We ran PBEsol on Zn2OS (I-42d) and found that its Debye temperature Θ_D from the average sound velocity is 368.2 K.